First-principles data

FeTi₃Sb₂P₆O₂₄ [R3] by r2SCAN+U => electron density of states mass 18 m_e, effective density of conduction states at 300 K 1.9e+21 per cm³, distance to the next conduction band of its spin 0.00 eV, distance to the conduction bottom of the other spin 0.05 eV, hole density of states mass 12 m_e, effective density of valence states at 300 K 1e+21 per cm³
RuSc₂Na₂O₆ [C2/m] by DFT-r2SCAN => electron density of states mass 12 m_e, effective density of conduction states at 300 K 1e+21 per cm³, distance to the next conduction band of its spin 0.03 eV, hole mass 27 m_e, hole density of states mass 18 m_e, effective density of valence states at 300 K 1.9e+21 per cm³
WOI₃ [P4₂/mnm] by r2SCAN+U+rVV10 => electron density of states mass 7.0 m_e, effective density of conduction states at 300 K 4.6e+20 per cm³, distance to the next conduction band of its spin 0.00 eV, hole mass 0.93 m_e, hole density of states mass 2.9 m_e, effective density of valence states at 300 K 1.2e+20 per cm³
Sr₂Cs₃F₇ [I4/mmm] by DFT-r2SCAN => electron density of states mass 0.51 m_e, effective density of conduction states at 300 K 9.2e+18 per cm³, distance to the next conduction band 0.83 eV, hole density of states mass 40 m_e, effective density of valence states at 300 K 6.5e+21 per cm³, distance to the next valence band 0.05 eV
AuRb₄ICl₂ [P2/m] by r2SCAN+rVV10 => electron density of states mass 1.2 m_e, effective density of conduction states at 300 K 3.1e+19 per cm³, distance to the next conduction band 0.70 eV, hole mass 3.1 m_e, hole density of states mass 4.7 m_e, effective density of valence states at 300 K 2.5e+20 per cm³
MgCaF₄ [Cmc2₁] by DFT-r2SCAN => electron density of states mass 0.65 m_e, effective density of conduction states at 300 K 1.3e+19 per cm³, distance to the next conduction band 1.61 eV, hole mass 9.5 m_e, hole density of states mass 16 m_e, effective density of valence states at 300 K 1.6e+21 per cm³
Li3VO4 [Pmn21] by DFT-r2SCAN => electron density of states mass 25 m_e, effective density of conduction states at 300 K 3.2e+21 per cm³, distance to the next conduction band 0.00 eV, hole mass 5.1 m_e, hole density of states mass 6.4 m_e, effective density of valence states at 300 K 4.1e+20 per cm³
Al₁₀ZnO₁₆ [R3m] by DFT-r2SCAN => electron density of states mass 0.41 m_e, effective density of conduction states at 300 K 6.6e+18 per cm³, distance to the next conduction band 2.09 eV, hole mass 7.4 m_e, hole density of states mass 13 m_e, effective density of valence states at 300 K 1.2e+21 per cm³
V₅KS₈ [Cm] by DFT-r2SCAN => electron density of states mass 2.0 m_e, effective density of conduction states at 300 K 7.1e+19 per cm³, distance to the next conduction band of its spin 0.13 eV, distance to the conduction bottom of the other spin 0.23 eV, hole mass 1.9 m_e, hole density of states mass 1.7 m_e
PtRb₂I₂Cl₄ [I4/mmm] by r2SCAN+rVV10 => electron density of states mass 0.45 m_e, effective density of conduction states at 300 K 7.6e+18 per cm³, distance to the next conduction band 1.08 eV, hole mass 1.3 m_e, hole density of states mass 3.3 m_e, effective density of valence states at 300 K 1.5e+20 per cm³
CoSeCl [P3m1] by r2SCAN+rVV10 => electron density of states mass 4.8 m_e, effective density of conduction states at 300 K 2.7e+20 per cm³, distance to the next conduction band 0.25 eV, hole mass 3.2 m_e, hole density of states mass 12 m_e, effective density of valence states at 300 K 1.1e+21 per cm³
ULiGeO₅ [C2/c] by r2SCAN+U => electron density of states mass 10 m_e, effective density of conduction states at 300 K 7.9e+20 per cm³, distance to the next conduction band of its spin 0.00 eV, hole density of states mass 44 m_e, effective density of valence states at 300 K 7.3e+21 per cm³, distance to the next valence band of its spin 1.06 eV
SnNiCu₂O₄ [P2/m] by r2SCAN+U => electron density of states mass 0.58 m_e, effective density of conduction states at 300 K 1.1e+19 per cm³, distance to the next conduction band of its spin 1.49 eV, hole mass 2.1 m_e, hole density of states mass 2.9 m_e, effective density of valence states at 300 K 1.2e+20 per cm³
Ac₂CeRb₃O₆ [C2/m] by r2SCAN+U => electron density of states mass 0.67 m_e, effective density of conduction states at 300 K 1.4e+19 per cm³, distance to the next conduction band of its spin 0.72 eV, distance to the conduction bottom of the other spin 0.02 eV, hole density of states mass 19 m_e, effective density of valence states at 300 K 2e+21 per cm³
ordered Rb₁.₅Li₀.₅CuCl₄ [C2/m] by r2SCAN+rVV10 => electron density of states mass 4.6 m_e, effective density of conduction states at 300 K 2.5e+20 per cm³, distance to the next conduction band of its spin 0.00 eV, hole mass 2.0 m_e, hole density of states mass 5.9 m_e, effective density of valence states at 300 K 3.6e+20 per cm³
Bi2ZnFeO6 [R3] by r2SCAN+U => electron density of states mass 4.8 m_e, effective density of conduction states at 300 K 2.7e+20 per cm³, distance to the next conduction band of its spin 2.11 eV, hole mass 3.2 m_e, hole density of states mass 4.6 m_e, effective density of valence states at 300 K 2.5e+20 per cm³
ordered Ba₀.₅Sr₀.₅O [P4/mmm] by DFT-r2SCAN => electron density of states mass 0.90 m_e, effective density of conduction states at 300 K 2.2e+19 per cm³, distance to the next conduction band 0.00 eV, hole mass 0.98 m_e, hole density of states mass 3.5 m_e, effective density of valence states at 300 K 1.6e+20 per cm³
magnesium chromite [Cmcm] by r2SCAN+U => electron density of states mass 6.8 m_e, effective density of conduction states at 300 K 4.5e+20 per cm³, distance to the next conduction band of its spin 0.00 eV, hole mass 5.9 m_e, hole density of states mass 11 m_e, effective density of valence states at 300 K 8.9e+20 per cm³
lithium scandium double tungstate [C2/c] by DFT-r2SCAN => electron density of states mass 4.2 m_e, effective density of conduction states at 300 K 2.1e+20 per cm³, distance to the next conduction band 0.18 eV, hole mass 4.4 m_e, hole density of states mass 8.3 m_e, effective density of valence states at 300 K 6e+20 per cm³
lanthanum sulfobromide [P2₁/c] by r2SCAN+rVV10 => electron density of states mass 2.5 m_e, effective density of conduction states at 300 K 9.9e+19 per cm³, distance to the next conduction band 0.18 eV, hole mass 1.3 m_e, hole density of states mass 5.4 m_e, effective density of valence states at 300 K 3.1e+20 per cm³
K6CoS4 [P63mc] by r2SCAN+rVV10 => electron density of states mass 1.5 m_e, effective density of conduction states at 300 K 4.7e+19 per cm³, distance to the next conduction band of its spin 0.26 eV, hole mass 22 m_e, hole density of states mass 16 m_e, effective density of valence states at 300 K 1.5e+21 per cm³
Hg₃SiSe₂F₆ [P3̄m1] by r2SCAN+rVV10 => electron density of states mass 0.92 m_e, effective density of conduction states at 300 K 2.2e+19 per cm³, distance to the next conduction band 1.29 eV, hole mass 2.9 m_e, hole density of states mass 9.9 m_e, effective density of valence states at 300 K 7.8e+20 per cm³
CdTbTlCl₆ [P3̄1c] by r2SCAN+rVV10 => electron density of states mass 0.80 m_e, effective density of conduction states at 300 K 1.8e+19 per cm³, distance to the next conduction band 0.08 eV, hole mass 1.4 m_e, hole density of states mass 2.2 m_e, effective density of valence states at 300 K 8.2e+19 per cm³
LiN₂H₆Br [C2/c] by r2SCAN+rVV10 => electron density of states mass 0.47 m_e, effective density of conduction states at 300 K 8e+18 per cm³, distance to the next conduction band 2.54 eV, hole mass 8.3 m_e, hole density of states mass 10 m_e, effective density of valence states at 300 K 7.9e+20 per cm³